1. KCdAs (space group P4/nmm, No. 129): DFT (LDA) (remark: doubtful: it includes the strain energy of another functional's geometry) E_f -0.48 eV atom⁻¹
2. Ta₄CN (space group I4̄m2, No. 119): DFT-PBEsol DOS within ~0.2 eV of EF 0.750 states/eV per atom, arithmetic mean of the Voigt and Reuss shear moduli 79.64 GPa, Young's modulus (Voigt–Reuss–Hill average) 214.9 GPa, elastic stiffness constant C11 429.8 GPa, elastic stiffness constant C12 197.8 GPa, elastic stiffness constant C13 196.5 GPa
3. YZnCuSi₂ (space group I4̄m2, No. 119): DFT-PBEsol E_f -0.53 eV atom⁻¹
4. ordered Bi₂Se₀.₅Te₂.₅ (space group C2/m, No. 12): DFT-PBEsol (remark: without LO-TO splitting) highest phonon wavenumber at q = 0 (without LO–TO splitting) 139 cm-1
5. MgLaMn₂Al (space group I4̄m2, No. 119): DFT-r2SCAN (remark: doubtful: it relaxed to a cell whose proportions differ from the given one's by over 8%) net magnetization 1.43 μB per atom
6. L12 TiPt₃ (space group Pm3̄m, No. 221), pressurized to 12 GPa: DFT-r2SCAN DOS within ~0.2 eV of EF 0.346 states/eV per atom, Fermi velocity averaged over the Fermi surface 2.950 10⁵ m/s
7. YAlO₃ (space group Pmc2₁, No. 26): vdW-DF-cx (remark: doubtful) directional harmonic mean hole mass ⟨1/mh*⟩⁻¹ 1.469 mₑ
8. Ag2S (space group P212121): PET-OMAD-S (machine-learned potential) (remark: without LO-TO splitting) highest phonon wavenumber at q = 0 (without LO–TO splitting) 254 cm-1
9. cinnabar-type HgO: BLYP+D3(BJ) (remark: without LO-TO splitting) highest phonon wavenumber at q = 0 (without LO–TO splitting) 550 cm-1
10. Sr₄ZnCdBi₄ (space group Cm, No. 8), +3.6% (001) biaxial strain, out-of-plane dimension fixed: MACE-MPA-0 (machine-learned potential) (remark: without LO-TO splitting) highest phonon wavenumber at q = 0 (without LO–TO splitting) 122 cm-1
11. monoclinic Ag₂CO₃: TASK calculated lowest direct band-gap energy E_dir 2.072 eV
12. D022 MoNi₃: DFT-PBEsol (remark: without LO-TO splitting) highest phonon wavenumber at q = 0 (without LO–TO splitting) 265 cm-1
13. InMnGaF6 (space group P312), +3% biaxial strain in the (0001) plane, other dimensions held: r2SCAN+rVV10 net magnetization 0.56 μB per atom
14. Mg₂HgZnS₄ (space group P3m1, No. 156): PBEsol+D3(BJ) calculated energy gap 1.17 eV
15. SrZnCdF6 (space group P312), +1% biaxial strain in the (0001) plane: DFT-r2SCAN lattice constant a 5.618 Å, c-axis length 5.073 Å, crystal density 4.544 g/cm³, mean NN distance 2.108 Å, minimum first-shell coordination distance d_min of F 2.043 Å, distance from fluorine to the furthest atom in its first coordination sphere 2.446 Å
16. La₄SeO₃ (space group Pm3̄m, No. 221): PET-OMAD-S (machine-learned potential) arithmetic mean of the Voigt and Reuss shear moduli 57.21 GPa, Young's modulus (Voigt–Reuss–Hill average) 147.7 GPa, ω_max(Γ) of the simulation cell 290.8 cm-1, alloy formation enthalpy from the Fm3̄m parent compounds LaSe and LaO 254.4 meV per atom, isotropic Poisson ratio (VRH) 0.291, longitudinal wave velocity of the polycrystalline aggregate 5.277 km/s